Simulation summary

Calculations on Mg3Sb2 (space group P-3m1) (+1% uniaxial strain along [0001]) with r2SCAN yield an average lateral strain of -0.170 %.
With r2SCAN, we obtain for Zr$_2$As (space group No. 139) (uniaxial [001] strain of +2%) an average lateral strain of -0.481 %.
Calculations on MoW$_2$Ta$_2$N$_5$ (space group No. 156) (uniaxial [0001] strain of +1.6%) with PBEsol yield an average lateral strain of -0.429 %.
With HSE06, we obtain for lithium indium telluride (space group No. 164) (uniaxial [11-20] strain of +0.75%) an average lateral strain of -0.229 %.